Computed values

## amorphous InGaZnO4 of low density (5.24 g/cm³), O atom (bonded to 2 Ga and 1 Zn; 3.15 Å from the defect) at an O vacancy (charge +2; the missing O was bonded to 1 In and 2 Ga; nearest metals Ga at 1.9 Å, Ga at 2.2 Å, In at 2.7 Å, Ga at 3.2 Å and Zn at 3.5 Å)
r2SCAN results
remark: not checked against measurements; a learned potential made the glass; without the cell's charged background, about 0.2 eV higher per unit of positive charge; with the core hole its sign may differ
initial-state oxygen 1s core-electron binding energy minus its mean value in the film without defects: 0.40 eV
initial-state O 1s core-level binding energy shift relative to the same atom in the defect-free structure: 0.08 eV

## non-crystalline In–Ga–Zn oxide with [In]:[Ga]:[Zn] = 1:3:2, O atom (neighbours Ga at 1.88 Å (which has 4 O), Ga at 1.90 Å (4 O), Zn at 1.96 Å (4 O); 3.41 Å from the defect) at an O vacancy holding one H (charge +1; as H on metal; the missing O was bonded to 1 In, 1 Ga and 2 Zn; nearest metals Ga at 1.8 Å, Zn at 1.9 Å, In at 2.4 Å, Zn at 2.6 Å and Ga at 3.6 Å)
r2SCAN results
remark: not checked against measurements; a learned potential made the glass; without the cell's charged background, about 0.2 eV higher per unit of positive charge; with the core hole its sign may differ
initial-state oxygen 1s core-electron binding energy minus its mean value in the film without defects: -0.44 eV
initial-state O 1s core-level binding energy shift relative to the same atom in the defect-free structure: -0.44 eV

## non-crystalline In–Ga–Zn oxide with [In]:[Ga]:[Zn] = 10:1:1, O atom (bonded to 3 In; 3.57 Å from the defect) at an O vacancy (charge 0; the missing O was bonded to 2 In and 1 Ga; nearest metals Ga at 1.8 Å, In at 2.1 Å, In at 2.6 Å, In at 3.1 Å and In at 3.2 Å)
r2SCAN results
remark: not checked against measurements; a learned potential made the glass; it may ionize in a larger cell; with the core hole its sign may differ
initial-state oxygen 1s core-electron binding energy minus its mean value in the film without defects: 0.11 eV
initial-state O 1s core-level binding energy shift relative to the same atom in the defect-free structure: 0.03 eV

## amorphous In-Ga oxide (In:Ga = 3:1), O atom (bonded to 3 In and 1 Ga; 3.98 Å from the defect) at interstitial H (charge -1; as H on metal; nearest metals In at 1.8 Å, In at 1.9 Å, Ga at 3.1 Å, In at 3.2 Å and In at 3.4 Å)
r2SCAN results
remark: not checked against measurements; a learned potential made the glass; usually not the lowest form at this charge; includes a lasting rearrangement of the glass; without the cell's charged background, about 0.2 eV higher per unit of positive charge; with the core hole its sign may differ
initial-state oxygen 1s core-electron binding energy minus its mean value in the film without defects: 0.27 eV
initial-state O 1s core-level binding energy shift relative to the same atom in the defect-free structure: 0.07 eV